DFT results

Compound & Space group & System & Theory & Remark & Result \\
\hline
V3WCr & C2/m, monoclinic & - & HISS & - & electronic density of states near the Fermi level (within about 0.2 eV) 0.815 states/eV per atom \\
VW8 (100) & I4/mmm, tetragonal & t_film = 18.8 Å & HISS & - & electronic density of states near the Fermi level (within about 0.2 eV) 0.399 states/eV per atom \\
ZrMo3C2N2 & C2/m, monoclinic & neutral C on the N site, supercell of 32 atoms & r2SCAN & - & electronic density of states near the Fermi level (within about 0.4 eV) 0.314 states/eV per atom \\
Cd3Zn4S7 & Cm, monoclinic & neutral vacant Zn site (site 2 of 4), supercell of 28 atoms & DD-RSH-CAM & doubtful & total spin magnetic moment of the cell 2 μB \\
WMoS2Se2 & Pmn2_1, orthorhombic & Cr substitutional on W, substituted fraction x = 1/4 & r2SCAN+rVV10 & - & cell parameter a 3.224 Å; cell parameter along the b axis 12.91 Å; unit cell dimension c 5.574 Å; avg. dopant–NN distance (6 neighbors) 2.395 Å; per-atom volume change ΔV/V0 -1.013 % \\
Mg4Ac8Ni4O23N & P4mm, tetragonal & - & r2SCAN+rVV10 & - & maximum local spin moment 0.612 μB \\
Ta4AlSi & P4/mcc, tetragonal & neutral vacant Ta site, supercell of 24 atoms & r2SCAN & - & mean outward NN displacement Δr around the defect -0.135 Å; largest displacement magnitude among host-lattice atoms 0.209 Å \\
Bi6O8S & R-3 & - & r2SCAN & - & second-order elastic constant C13 3.08 GPa; second-order elastic constant C33 47.84 GPa; second-order elastic constant C44 15.51 GPa; ν_VRH 0.063 \\
TaWO4 & Cm, monoclinic & 2D sheet, 1 layer thick & r2SCAN & - & computed E_gap 0.00 eV \\
BaAgGa3 & I4mm, tetragonal & - & HSE06 & - & electronic density of states near the Fermi level (within about 0.4 eV) 0.370 states/eV per atom \\
In2Al2N3P & Pm, monoclinic & neutral vacant In site (next to 2 N and 2 P), 32-atom supercell, -2.4% in-plane biaxial strain, (001)-oriented in the ordered crystal's frame, pure-element reservoirs & PBEsol & - & formation enthalpy -1.17 eV \\
MgPt4Ni2Pd2 & Imm2 & - & vdW-DF2 & - & computed E_gap 0.00 eV \\
Sr5Sn3 & Fmmm, orthorhombic & Si substitutional on Sn (8-fold site), substituted fraction x = 1/12 & PBEsol & - & substitution energy 1.18 eV \\
monoclinic double perovskite Sr2InNbO6 & - & - & r2SCAN & - & ΔEf -2.90 eV/atom \\
Pt3SeTe5 & P31m, trigonal & neutral Te on the Pt site, supercell of 27 atoms & revTPSS & - & electronic density of states near the Fermi level (within about 0.4 eV) 0.412 states/eV per atom \\
Cu2HgGeS3Se (010) & Cm, monoclinic & t_film = 11.7 Å & HISS & - & computed smallest valence-to-conduction band gap at the same k-point 2.081 eV \\
In3Ga4As7 & R3, rhombohedral & neutral As on the In site, relative to the pure elements, supercell of 28 atoms & PET-OMat-S+D3(BJ) (machine-learned potential) & - & formation enthalpy 1.60 eV \\
IrZnIn2 & P63/mmc & (0001) surface, 8.6 Å film & r2SCAN & - & electronic density of states near the Fermi level (within about 0.2 eV) 0.455 states/eV per atom \\
CaYCu2Ge2 (11-20) & P-3m1, trigonal & t_film = 6.3 Å & r2SCAN & - & electronic density of states near the Fermi level (within about 0.2 eV) 0.656 states/eV per atom \\
PdNi3 (10-10) & R-3m, rhombohedral & t_film = 4.4 Å & EAM (force field) & - & γ_surf 1.79 J/m^2 \\
marcasite-type OsTe2 (010) & - & t_film = 12.8 Å & PBEsol & - & E_vac − EF 4.74 eV \\
Ag2ZnSnS4 & I-42m & I substituting for S, 1 in 16 & r2SCAN+D3(BJ)-ATM & - & substitution energy 0.96 eV \\
CdIn2SnAs3P & Cm, monoclinic & - & PBEsol & - & transverse elastic wave velocity in the polycrystal 2.205 km/s; elastic Debye temperature θD 243.3 K \\
Na3Cu3P2Se4S4 & P1, triclinic & - & HSE06 & doubtful: it includes the strain energy of another functional's geometry & ΔE_mix vs. P1 Na3Cu3P2S8 and P1 Na3Cu3P2Se8 3.095 meV atom⁻¹ \\
BaIrRhB2 & I-4m2, tetragonal & S substitutional on B, substituted fraction x = 1/10 & vdW-DF3-opt2 & - & electronic density of states near the Fermi level (within about 0.4 eV) 0.322 states/eV per atom \\
LaTiPt2Zn (100) & I-4m2, tetragonal & t_film = 6.0 Å & r2SCAN & - & electronic density of states near the Fermi level (within about 0.2 eV) 0.753 states/eV per atom \\
Hf3ZrNi4Ga2Sb2 & C2, monoclinic & - & PBEsol & - & atomic volume 17.4 Å³ per atom \\
H2MgHgO2F2 & Pm, monoclinic & - & r2SCAN & - & bulk elastic modulus 84 GPa \\
Pt7Pd2 (0001) & P-31m, trigonal & t_film = 20.3 Å & r2SCAN & - & electronic density of states near the Fermi level (within about 0.2 eV) 1.880 states/eV per atom \\
Li3Tl2Br5 (010) & C2/m, monoclinic & t_film = 6.3 Å & r2SCAN+SOC & doubtful: it includes the strain energy of another functional's geometry & γ_surf 0.23 J/m^2 \\
CsKZn2SbP & C2/m, monoclinic & - & optPBE-vdW & doubtful: it includes the strain energy of another functional's geometry & ΔEf -0.46 eV/atom \\
NbMoSe2Te2 & Cm, monoclinic & - & OFR2 & - & electronic density of states near the Fermi level (within about 0.2 eV) 0.673 states/eV per atom \\